DFT results

ZrGa2 in Imma, no. 74, slab: large; r²SCAN; r²SCAN ΔE_ads(H) -0.14 eV; r²SCAN ΔE_ads(N) -0.87 eV; E_ads(H) − E_ads(N) (r2SCAN) 0.73 eV
Mg4CrN4Se in I-4, no. 82, Li replacing Mg; r²SCAN+rVV10, against HSE06's band edges; acceptor ionization energy ΔE_A from the valence band edge 0.67 eV; min(E_T − E_V, E_C − E_T) for the deepest defect level 0.67 eV; defect capture barrier E_b (classical) 1.62 eV
B2AsP in Pna21, (100) surface; r²SCAN; E_surf 1.41 J/m^2
Mn2HfO7 in Pa-3, no. 205; r²SCAN; net magnetic moment μ 0.00 μB per atom
NaLi2Ga2O3(BO3) in Cmc2_1, no. 36; HSE; calculated smallest valence-to-conduction band separation at the same k-point 4.17 eV; calculated SOC-corrected band gap 4.17 eV
CaLaGe3 in Cmcm, no. 63, (010) slab; r²SCAN; E_surf 0.53 J/m^2
FeCoSi2 in P2_1, no. 4; r²SCAN; cell volume per atom 10.7 Å³ per atom
MAB phase Mo2AlB2 in Cmmm, (061) surface; LDA; E_surf 2.86 J/m^2
Hf5MnSb3 in P6_3/mcm, no. 193; r²SCAN; volumetric mass density 11.94 g/cm³; energy relative to competing phases 96 meV per atom; atomization energy per atom 5.16 eV per atom; total DOS at the Fermi energy 0.74 per eV per atom
FePtAl2 in P4/mmm; r²SCAN; net magnetic moment μ 0.00 μB per atom
Mg2PdTe2 in I-42d, neutral Mg vacancy, Mg-rich; r²SCAN; formation energy E_f 1.51 eV
KScTeSe in R3m, no. 160; r²SCAN+rVV10; net magnetic moment μ 0.00 μB per atom
(NH4)2ThW6(S2)6(S6)S2Br8Cl6 in P-1, no. 2, (001) slab; HSE06, as a correction to r²SCAN+rVV10; HSE06 ionization potential 5.30 eV; EA (HSE06) 2.28 eV
Y8Rh3Pd21 in Fm-3m, no. 225; r²SCAN; cell volume per atom 17.1 Å³ per atom
Ni13Pd4PtIn6N4 in Pmm2, no. 25; r²SCAN; volumetric mass density 10.08 g/cm³; energy relative to competing phases 37 meV per atom; atomization energy per atom 4.35 eV per atom; total DOS at the Fermi energy 0.44 per eV per atom
BiZn6IO12 in R-3, (11-20) surface; r²SCAN+rVV10; semilocal IP 6.84 eV; χ (semilocal DFT) 5.49 eV
AgAl3P2S2 in Pmc2_1, no. 26; r²SCAN; ΔE_f -0.81 eV per atom
BaAlSi in P6_3/mmc, no. 194; r²SCAN; net magnetic moment μ 0.00 μB per atom
KCu2ScAl2Si2O12 in P-1, no. 2; r²SCAN+U; volumetric mass density 3.40 g/cm³; energy relative to competing phases 74 meV per atom
ordered CoGa0.5Al0.5 in Fm-3m, no. 225, (110) slab; RPBE; E_ads(H) from RPBE -0.54 eV; RPBE-calculated adsorption energy E_ads for CH3 0.73 eV; difference in adsorption energy (H minus CH3) calculated with the RPBE functional -1.26 eV
half-Heusler LiZnAs in F-43m; r²SCAN; ΔE_f -0.63 eV per atom
ordered In0.8Al0.2As in R3m, no. 160; the study of doping limits (r²SCAN, against HSE06's band edges); E_F − E_V at the p-type doping limit -0.50 eV; n-type dopability limit below the conduction-band minimum (CBM) -0.99 eV
Er2RhSi3 in P6_3/mmc, no. 194; r²SCAN+rVV10; volumetric mass density 7.88 g/cm³; energy relative to competing phases -31 meV per atom; total DOS at the Fermi energy 0.25 per eV per atom
ordered TiGe1.5Si0.5 in C2, no. 5, H at an interstitial site; r²SCAN; change in the cell's net magnetic moment due to a single hydrogen interstitial 0.00 Bohr magnetons
KNaSbAsF10 in P1; r²SCAN+rVV10; cell volume per atom 15.7 Å³ per atom
Ba2La14Al4O5Te2 in I4/mmm, no. 139; r²SCAN+rVV10; cell volume per atom 26.8 Å³ per atom
CoP in Pnma, no. 62, (001) slab; r²SCAN; workfunction 5.12 eV
VTc2Ge in Fm-3m, no. 225, (221) slab; r²SCAN+rVV10; workfunction 4.34 eV
InSn4Sb in P3m1, no. 156; GGA-PBEsol; calculated E_g 0.00 eV
Bi3Co3O11 in Pn-3, no. 201, neutral O monovacancy; r²SCAN; vacancy-induced change in total magnetic moment -1.94 Bohr magnetons
TaSeS in Pnma, no. 62; r²SCAN+rVV10; G-modulus 30 GPa; E-modulus 75 GPa
CaZr(PO4)2 in Pnma, no. 62; r²SCAN; G-modulus 45 GPa; E-modulus 114 GPa